Formula  System  Functional  Remark  Net s spin on the atom (in its PAW sphere) [electrons]  Net p spin on the atom (in its PAW sphere) [electrons]  Net d spin on the atom (in its PAW sphere) [electrons]
amorphous InGaZnO4  Ga atom (neighbours O at 1.79, 1.83 and 1.88 Å; nearest metal Zn at 2.91 Å; 1.81 Å from the defect) at an O vacancy (charge +1; the missing O was bonded to 1 In, 1 Ga and 1 Zn; nearest metals Ga at 1.8 Å, In at 2.1 Å, Zn at 2.7 Å, Zn at 3.0 Å and Ga at 3.4 Å)  r2SCAN  a learned potential made the glass; this form is never the stable one in HSE06  0.042  0.058  0.015